Computed values

MnNi3Ga (No. 15) by r²SCAN → largest local moment 3.51 Bohr magnetons, Js 0.00 T, magnitude of the spin polarization at the Fermi level 0.00 %, min(E_non-FM) − EFM -7 meV per magnetic atom
Fe4Pt5 (No. 139) by r²SCAN (remark: the magnetic order is undecided) → largest local moment 3.34 Bohr magnetons, Js 1.36 T, magnitude of the spin polarization at the Fermi level 52 %, min(E_non-FM) − EFM 2 meV per magnetic atom
K3Mn2O8 (No. 166) by r2SCAN+U (remark: the magnetic order is undecided) → largest local moment 0.49 Bohr magnetons, Js 0.06 T, magnitude of the spin polarization at the Fermi level 100 %, min(E_non-FM) − EFM 1 meV per magnetic atom
FeIrO4 (I41md) by r2SCAN+U → largest local moment 3.89 Bohr magnetons, Js 0.00 T, magnitude of the spin polarization at the Fermi level 0.00 %, min(E_non-FM) − EFM -44 meV per magnetic atom
Ti2VO4 (No. 20) by r2SCAN+U → largest local moment 2.10 Bohr magnetons, Js 0.00 T
TiFePd6 (No. 123) by r²SCAN → largest local moment 3.64 Bohr magnetons, Js 0.46 T, magnitude of the spin polarization at the Fermi level 20 %, min(E_non-FM) − EFM 8 meV per magnetic atom
MnCoCuGe2 (No. 156) by r²SCAN → largest local moment 3.54 Bohr magnetons, Js 0.00 T, magnitude of the spin polarization at the Fermi level 0.00 %, min(E_non-FM) − EFM -35 meV per magnetic atom
Cr6O11 (No. 2) by r2SCAN+U → largest local moment 2.17 Bohr magnetons, Js 1.00 T, magnitude of the spin polarization at the Fermi level 100 %, min(E_non-FM) − EFM 21 meV per magnetic atom
Ca6MnN5 (No. 193) by r²SCAN → largest local moment 1.63 Bohr magnetons, Js 0.00 T, min(E_non-FM) − EFM -4 meV per magnetic atom
Fe4Ti2O9 (No. 1) by r²SCAN → largest local moment 3.72 Bohr magnetons, Js 0.61 T, min(E_non-FM) − EFM -94 meV per magnetic atom
Li4Fe3Cr3Sb2O16 (No. 8) by r2SCAN+U (remark: the magnetic order is undecided) → largest local moment 3.94 Bohr magnetons, Js 0.32 T, min(E_non-FM) − EFM -37 meV per magnetic atom
Sc2CoIn (P4/mmm) by r²SCAN (remark: the magnetic order is undecided) → largest local moment 1.58 Bohr magnetons, Js 0.15 T, magnitude of the spin polarization at the Fermi level 9 %, min(E_non-FM) − EFM 3 meV per magnetic atom
LaCo2Ga5 (No. 71) by r²SCAN (remark: the magnetic order is undecided) → largest local moment 0.32 Bohr magnetons, Js 0.00 T, magnitude of the spin polarization at the Fermi level 0.00 %, min(E_non-FM) − EFM -1 meV per magnetic atom
PdCrTe4 (P2/m) by r2SCAN+rVV10 → largest local moment 3.02 Bohr magnetons, Js 0.00 T, magnitude of the spin polarization at the Fermi level 0.00 %, min(E_non-FM) − EFM -23.5 meV per magnetic atom
La3MnFeS7 (No. 173) by r²SCAN → largest local moment 4.23 Bohr magnetons, Js 0.00 T, min(E_non-FM) − EFM -75 meV per magnetic atom
Fe4GaAl3 (Pmmm) by r²SCAN → largest local moment 2.51 Bohr magnetons, Js 0.00 T, magnitude of the spin polarization at the Fermi level 0.00 %